Computed values

crystal; symmetry; method; result
AuRhTe4; P2/m; r²SCAN+rVV10; ΔH_f -0.3 eV/atom
Ga4Se3; Pnnm, #58; r²SCAN shifted to the HSE06 gap; "calculated excess of the optical onset over the energy gap 0.08 eV; lowest photon energy with direct absorption coefficient α_dir ≥ 10 μm⁻¹ 2.26 eV; direct-transition absorption coefficient α(589 nm) 7.9 per μm; maximum theoretical PV efficiency for a 0.5-micrometer-thick absorber (direct absorption only) 28.8 %"
C8H2I3NO4Pb; P3_1, #144; r²SCAN+rVV10; ΔH_f -0.3 eV/atom
BaMg2PdGa; P4/mmm, #123; r2SCAN; ΔH_f -0.4 eV/atom
CsRb2At3; P-3m1, #164; r²SCAN+rVV10; "per-atom electron population of the occupied Cs(5p) states 6.0; occupied Cs 5p band centre relative to the VBM -7.27 eV; per-atom electron population of the occupied Rb(4p) states 6.0; occupied Rb 4p band centre relative to the VBM -9.80 eV; per-atom electron population of the occupied At(6p) states 5.7; occupied At 6p band centre relative to the VBM -0.46 eV"
YAgGa2Al2; P-3m1, #164; r2SCAN; "Ga–Al nearest-neighbor distance 2.56 angstrom; Ag–Al nearest-neighbor distance 2.82 angstrom; Y–Ga nearest-neighbor distance 3.00 angstrom"
Ag6BrF7; R3; r2SCAN; "per-atom electron population of the occupied Ag(4d) states 9.7; occupied Ag 4d band centre relative to the VBM -1.89 eV; per-atom electron population of the occupied Br(4p) states 5.2; occupied Br 4p band centre relative to the VBM -3.93 eV; per-atom electron population of the occupied F(2p) states 5.7; occupied F 2p band centre relative to the VBM -3.57 eV"
HfTiSbP; P-3m1, #164; r2SCAN; avg. Im ε_inter for λ from 800 to 2500 nm 35
Cu2CrBr6; C2/c, #15; r²SCAN+U+rVV10; "magnetic moment at the Cu site -0.25 μ_B; magnetic moment at the Cr site 2.91 μ_B"
MnRhAsO6; P-31c, #163; r²SCAN+U; "manganese 3d density of states at the Fermi energy per eV per manganese atom 0.62; rhodium 4d density of states at the Fermi energy per eV per rhodium atom 1.18; arsenic 4s density of states at the Fermi energy per eV per arsenic atom 0.015; arsenic 4p density of states at the Fermi energy per eV per arsenic atom 0.029; oxygen 2p density of states at the Fermi energy per eV per oxygen atom 0.29"
Fe3O2F4; C2/m, #12; r²SCAN+U; "band gap pressure coefficient -5.8 meV/GPa; calculated band gap volume deformation potential 0.81 eV; calculated volume deformation potential of the minimum direct band gap 0.69 eV; d ln M/d ln V 0.12; hydrostatic bulk modulus 139 GPa"
RbK4CuO2Se; P4/mmm, #123; r²SCAN+rVV10; CBM effective mass 1.20 mₑ
TaNb3Mo; Cm, #8; r2SCAN; ρλ along the worst axis 7.69 ×10⁻¹⁶ Ω m²
Ba2Ti6O11N2; C2/m, #12; r2SCAN; energy separation between the two highest valence bands 0.59 eV
CaBi2O4; Imma; r2SCAN; ΔH_f -1.8 eV/atom
Ga3Sn4; C2/m, #12; r2SCAN; "per-atom electron population of the occupied Ga(4s) states 1.2; gallium 4s band centre (filled states only, Fermi level at zero) -6.04 eV; per-atom electron population of the occupied Ga(4p) states 2.0; gallium 4p band centre (filled states only, Fermi level at zero) -3.75 eV; per-atom electron population of the occupied Sn(5s) states 1.5; tin 5s band centre (filled states only, Fermi level at zero) -6.84 eV"